First-principles data

| Compound | Symmetry | Method | Mean Bader charge on copper atoms [e] | Mean Bader charge on vanadium atoms [e] | Mean Bader charge on oxygen atoms [e] |
|---|---|---|---|---|---|
| CuV6O15 | P-1 | r2SCAN+U | 1.16 | 2.29 | -0.99 |